First-principles data

Compound & Space group & Functional & Bulk modulus B [GPa] \\
\hline
ordered Ga$_{0.5}$Al$_{0.5}$SiAs & P3m1, no. 156 & r²SCAN+rVV10 & 82 \\